With HSE06, we obtain for interstitial H near the interface of amorphous SiO2 on β-Ga2O3(010) (0.6 Å into the amorphous SiO2 from interface 2, bonded to 1 O at charge +1, bonded to 1 Ga at charge -1) (remark: one site in one model; shallow levels aren't counted) a stable charge with the Fermi level at the VBM of β-Ga2O3 of 1 e and a stable charge with the Fermi level at the CBM of β-Ga2O3 of -1 e. Calculations on C on O's site with added H near the interface of amorphous Al2O3 on β-Ga2O3(-201) (3.4 Å into the β-Ga2O3 from interface 1) with HSE06 (remark: one site in one model; shallow levels aren't counted; the passivant doesn't stay bonded at the defect; includes a wider rearrangement of the stack; a more oxidized form may be more stable) yield a stable charge with the Fermi level at the VBM of β-Ga2O3 of 5 e and a stable charge with the Fermi level at the CBM of β-Ga2O3 of -1 e.